1. reaction Ir(cyclo[CCH2CH2CHCHCH2CH2CH])(MeCp)* → Ir(MeCp)* + cyclo[CCH2CH2CHCHCH2CH2CH]* on Ir(111) precovered with 3.7 N per nm², 1.61 nm² of surface per periodic cell: harmonic transition-state theory on RPBE//rev-vdW-DF2 (remark: an adsorbate's ring lies on the surface, and has nearly left its metal; DFT didn't follow the whole path) base-10 logarithm of the forward reaction rate constant in s⁻¹ at 200 °C -4.7, base-10 logarithm of the forward reaction rate constant in s⁻¹ at 300 °C -1.5, base-10 logarithm of the forward reaction rate constant in s⁻¹ at 400 °C 0.8
2. the reaction NH3* → NH2* + H* on Rh(111) precovered with 9.9 CO per nm², 1.01 nm² cell: harmonic transition-state theory on optB88-vdW//rev-vdW-DF2 (remark: the same calculation in rev-vdW-DF2 missed its lab check on clean surfaces' barriers) base-10 logarithm of the forward reaction rate constant in s⁻¹ at 200 °C -5.4, base-10 logarithm of the forward reaction rate constant in s⁻¹ at 300 °C -2.1, base-10 logarithm of the forward reaction rate constant in s⁻¹ at 400 °C 0.2, log10 of the reverse rate constant in s⁻¹ at 300 °C, per site at unit coverages 6.2, log10(s_r) at 300 °C, with s_r the reactive sticking coefficient without blocking by the layer -6.1